Simulation summary

crystal  space group  theory  result
chenite (Pb4CuS2O14H6)  -  r2SCAN+U  field gradient Vzz (Cu) -14.2 ×10²¹ V/m²; field gradient's asymmetry (Cu) 0.01; quadrupole coupling size (Cu) 75.4 MHz; highest NQR line (Cu) 37.7 MHz; field gradient Vzz (S) -0.71 ×10²¹ V/m²; field gradient's asymmetry (S) 0.85
tetragonal SnPd7P2Te2  I4/mmm  DFT (r2SCAN)  states at the Fermi level 0.32 per eV per atom